According to r2SCAN+U, GaCrF6 in P312 has an energy relative to competing phases of 24 meV per atom. At the r2SCAN meta-GGA level, Dy2Pd2Pb in No. 127 shows an energy relative to competing phases of -42 meV per atom and an electronic DOS g(EF) of 0.51 per eV per atom. According to r2SCAN+rVV10, CdBi4 in No. 14 (remark: with spin-orbit coupling) has an energy relative to competing phases of 94 meV per atom. At the r2SCAN meta-GGA level, PtSnS in No. 146 shows an energy relative to competing phases of 34 meV per atom. At the r2SCAN+U level, Bi2FeGaO6 in No. 146 (remark: with spin-orbit coupling) shows an energy relative to competing phases of 44 meV per atom. According to r2SCAN+rVV10, TaRe5Te8 in No. 1 (remark: with spin-orbit coupling) has an energy relative to competing phases of 38 meV per atom. At the r2SCAN meta-GGA level, La3Cu3Bi4 in No. 220 (remark: with spin-orbit coupling) shows an energy relative to competing phases of 43 meV per atom. At the PBE0 level, NaScTi2O6 in P21/m shows an energy relative to competing phases of 11 meV per atom. At the r2SCAN+rVV10 level, Ba4AgHgSnSb in No. 160 shows an energy relative to competing phases of 26 meV per atom. At the r2SCAN meta-GGA level, Cu2Ag6Zn3Si2 in No. 217 shows an energy relative to competing phases of 86 meV per atom and an electronic DOS g(EF) of 0.19 per eV per atom. According to r2SCAN+rVV10, Au4Sn in No. 166 (remark: with spin-orbit coupling) has an energy relative to competing phases of 117 meV per atom. At the r2SCAN+rVV10 level, Ga19P7Se13 in Cm shows an energy relative to competing phases of 23 meV per atom.